AgOCN [P2₁/m]
functional: hybrid DFT (HSE06)
calculated smallest direct band-gap energy Eg,dir: 4.60 eV

PbReO4I [Pmn21]
functional: hybrid DFT (HSE06)
calculated smallest direct band-gap energy Eg,dir: 2.98 eV

K₂Hg₆S₇ [P-42₁m]
functional: hybrid DFT (HSE06)
calculated smallest direct band-gap energy Eg,dir: 1.51 eV
measured: band gap = 1.51 eV

NaLiUO4 [Pnma]
functional: hybrid DFT (HSE06)
calculated smallest direct band-gap energy Eg,dir: 3.99 eV
calculated Eg (with SOC): 3.49 eV

thortveitite-type Ca₂As₂O₇
functional: hybrid DFT (HSE06)
calculated smallest direct band-gap energy Eg,dir: 5.71 eV

Ba(N3)Br [P21/m]
functional: hybrid DFT (HSE06)
calculated smallest direct band-gap energy Eg,dir: 5.22 eV

KAcNb2O7 [Cmc21]
functional: DFT (r2SCAN)
calculated smallest direct band-gap energy Eg,dir: 3.14 eV

CaIn2Te4 [I422]
functional: r2SCAN+rVV10
calculated smallest direct band-gap energy Eg,dir: 1.21 eV

Na₂Zn(N₃)₄ [C2/m]
functional: hybrid DFT (HSE06)
calculated smallest direct band-gap energy Eg,dir: 4.04 eV

RhReAs₂Te₂ [P2₁2₁2]
functional: hybrid DFT (HSE06)
calculated smallest direct band-gap energy Eg,dir: 0.43 eV
calculated Eg (with SOC): 0.36 eV

Ge₂PoI₂ [R-3m]
functional: HSE06+D3
calculated smallest direct band-gap energy Eg,dir: 1.34 eV
ρ_calc: 6.43 g/cm³

KLu₂F₇ [Cmmm]
functional: DFT (r2SCAN)
calculated smallest direct band-gap energy Eg,dir: 6.62 eV

TlLuS₂ [R-3m]
functional: hybrid DFT (HSE06)
calculated smallest direct band-gap energy Eg,dir: 3.24 eV

LiAl₃CO₃ [Cmc2₁]
functional: hybrid DFT (HSE06)
calculated smallest direct band-gap energy Eg,dir: 4.58 eV

RbBa₂Nb₃O₁₀ [P4/mmm]
functional: hybrid DFT (HSE06)
calculated smallest direct band-gap energy Eg,dir: 3.23 eV

AlPO₄ [C222₁]
functional: hybrid DFT (HSE06)
calculated smallest direct band-gap energy Eg,dir: 7.59 eV

Zn₅Sb₂Br₄ [I-4]
functional: hybrid DFT (HSE06)
calculated smallest direct band-gap energy Eg,dir: 2.67 eV

RaUV2N6 [P4/mmm]
functional: DFT (r2SCAN)
calculated smallest direct band-gap energy Eg,dir: 0.95 eV

β-AgAlO₂
functional: DFT (r2SCAN)
calculated smallest direct band-gap energy Eg,dir: 1.49 eV

BaHf₂O₅ [Cmmm]
functional: hybrid DFT (HSE06)
calculated smallest direct band-gap energy Eg,dir: 5.06 eV

CaLa₂GeBr₄ [P-3m1]
functional: hybrid DFT (HSE06)
calculated smallest direct band-gap energy Eg,dir: 0.80 eV

PtSnSe [Pca2₁]
functional: hybrid DFT (HSE06)
calculated smallest direct band-gap energy Eg,dir: 0.88 eV

AlB₂P₃O₁₂ [C2]
functional: hybrid DFT (HSE06)
calculated smallest direct band-gap energy Eg,dir: 8.48 eV

CaCd₂Sb₂ [P-3m1]
functional: hybrid DFT (HSE06)
calculated smallest direct band-gap energy Eg,dir: 0.87 eV

RbZnSb₂ [P2₁/c]
functional: hybrid DFT (HSE06)
calculated smallest direct band-gap energy Eg,dir: 1.22 eV

TlF [Cmcm]
functional: hybrid DFT (HSE06)
calculated smallest direct band-gap energy Eg,dir: 2.89 eV

Mg₂ZnTeO₆ [P1]
functional: PBE0
calculated smallest direct band-gap energy Eg,dir: 5.32 eV
ρ_calc: 5.06 g/cm³

Rb₂HfSe₃ [C2/m]
functional: r2SCAN+rVV10
calculated smallest direct band-gap energy Eg,dir: 2.51 eV

Sr2ZnBeF8 [P21]
functional: DFT (r2SCAN)
calculated smallest direct band-gap energy Eg,dir: 6.22 eV

Cs2ThCl6 [Fm-3m]
functional: hybrid DFT (HSE06)
calculated smallest direct band-gap energy Eg,dir: 6.39 eV

Ca(OCN)2 [C2/m]
functional: rev-vdW-DF2
calculated smallest direct band-gap energy Eg,dir: 4.88 eV

Zn₇O₆Cl₂ [P-4m2]
functional: hybrid DFT (HSE06)
calculated smallest direct band-gap energy Eg,dir: 2.45 eV